Calculated properties

Task: estimate the r²SCAN result for NaBrF2 [#194].
Answer: hole mass (harmonic mean over directions) 1.320 m_e

Q: What does GGA-PBEsol give for Sc2HfZn6 [P6/mmm]?
A: The density of states within about 0.2 eV of the Fermi level is 0.716 states/eV per atom, the shear modulus (Hill average) is 65.23 GPa, the Young's modulus (Hill average) is 160.3 GPa, the elastic constant C11 is 211.1 GPa, the elastic constant C12 is 50.16 GPa and the elastic constant C13 is 61.32 GPa.